Computed values

According to r²SCAN ΔSCF on r²SCAN+rVV10 geometries, a surface Mo atom (bonded to H and 10 Mo, and to 2 C of the adsorbate; 0.1 Å above the adsorbate-free surface's top heavy atom) beside intact adsorbed (2,4-dimethylpentadienyl)(ethylcyclopentadienyl)ruthenium on Mo(110) (clean surface) (surface coverage 0.89 nm⁻²) (remark: its lab check passed, but had no case like this; partly dissociated, with a bond stretched by over 18%) has a core-level Mo 3d5/2 binding energy (from the Fermi level, calibrated to one measured line) of 227.91 eV, a core-level Mo 3d5/2 binding-energy shift (relative to the substrate's own line) of 0.02 eV, an initial-state part of the Mo 3d5/2 shift (relative to the substrate's own line) of 0.19 eV and a final-state (screening) part of the Mo 3d5/2 shift (relative to the substrate's own line) of -0.17 eV.